Calculated properties

otherwise hydrogen-saturated 2×1 silicon (001) surface, band of the scissor of GeH2 bonded to two Si (one mode per cell) at the reacting site before the step Cl* + H* → HCl(g) (with one atom from each of two neighbouring top atoms that aren't dimerised (GeH-Cl and GeH-H); each site atom also has an outer H), cell area 2.4 nm² by PBEsol => ν̃_harm 794 1/cm
amorphous Al2O3 surface bearing 7.2 OH groups per nm², reaction [C4H10O3Si]H* + MoO2Cl2 → [C4H10O3Si]MoO2Cl* + HCl at a full inhibitor layer of butyltrihydroxysilane (bound by Si(nBu)(OH)3 + OH* → SiC4H11O3* + H2O; 3.6 per nm²), cell footprint 1.11 nm², gas pressure set to 10 Pa by transition-state theory on HSE06-D3(BJ)//r²SCAN+rVV10 (remark: not checked against measurements; an unconfirmed saddle; one patch of a glass that a learned potential made; the slab has a lower form; with estimated vibrations) => log₁₀ of the net reaction rate per surface site (s⁻¹) at 250 °C, side reactions ignored -0.9, log₁₀ of the net reaction rate per surface site (s⁻¹) at 400 °C, side reactions ignored -0.8, log₁₀ of the net reaction rate per surface site (s⁻¹) at 550 °C, side reactions ignored -0.6